1. tetragonal Hf₂RhZn(110) surface [P4/mmm], 11.6 Å slab: DFT-HSE06 (remark: doubtful: it includes the strain energy of another functional's geometry) surface energy 1.75 J/m²